Zn₂Pt₄La (I4/mmm) was studied in DFT-PBEsol, where its average DOS within approximately ±0.2 eV of the Fermi level equals 0.505 states/eV per atom, its VRH shear modulus G equals 31.81 GPa, its E_VRH equals 89.56 GPa, its elastic stiffness constant C11 equals 204.4 GPa, its elastic stiffness constant C12 equals 167.2 GPa and its elastic stiffness constant C13 equals 113.8 GPa.
GaB (R3m) was studied in r2SCAN+SOC, where its average DOS within approximately ±0.2 eV of the Fermi level equals 0.202 states/eV per atom and its mean carrier speed at the Fermi energy equals 12.82 10⁵ m/s.
Cu₂STe (P-4m2) (+2.4% biaxial strain in the (100) plane) was studied in DFT-PBEsol, where its average DOS within approximately ±0.2 eV of the Fermi level equals 0.630 states/eV per atom, its mean carrier speed at the Fermi energy equals 4.652 10⁵ m/s, its ħω_p (directional average) equals 4.738 eV, its orientationally averaged ρλ figure of merit equals 12.29 10⁻¹⁶ Ω m², its strain energy E_s equals 5.943 meV/atom and its avg. in-plane stress (+ = tension) equals 1.750 GPa.
SnAuSr (P6₃/mmc) was studied in DFT (LDA) (remark: doubtful: it relaxed to a cell whose proportions differ from the given one's by over 8%), where its average DOS within approximately ±0.2 eV of the Fermi level equals 0.657 states/eV per atom.
Within LDA (VWN), ZnRu₂Ce₂ (Immm) is found to have an average DOS within approximately ±0.2 eV of the Fermi level of 1.389 states/eV per atom.
Within AM05, Al₇Ba₂Ge (P-4m2) is found to have an average DOS within approximately ±0.2 eV of the Fermi level of 0.233 states/eV per atom.
Sn₂ZnPb₂S₅ (R-3m) was studied in DFT (LDA), where its average DOS within approximately ±0.2 eV of the Fermi level equals 0.040 states/eV per atom.
MoPAs (Cmc21) was studied in DFT-PBEsol, where its average DOS within approximately ±0.2 eV of the Fermi level equals 0.173 states/eV per atom.